Calculated properties

Calculations on the reaction AsH3(g) → AsH2* + H* (dissociative adsorption) at the two atoms of one dimer (bare Si and bare Si) on clean silicon (001) surface with a 2×1 reconstruction (2.36 nm² surface cell) with r²SCAN+rVV10 (remark: this method missed its lab check on barriers) yield an activation barrier (from the adsorbed state) of 0.58 eV, a transition-state energy (relative to the separated reactants) of -0.43 eV and a reverse barrier of 2.10 eV. Calculations on the reaction O-SiH(NMe2)2* → O-SiH2(NMe2)* + MeN=CH2 (β-hydride elimination; following O-H* + SiH(NMe2)3 → O-SiH(NMe2)2* + HNMe2; the grafted Si is bonded to one O of the surface) on OH-covered a-SiO2 with 4.1 OH nm⁻² (1.45 nm² surface cell) with ωB97M-V//r²SCAN+rVV10 with a CCSD(T) cluster correction (remark: not checked against measurements; one patch of a glass that a learned potential made) yield an activation barrier of 3.30 eV and a reverse barrier (from the adsorbed products) of 1.81 eV.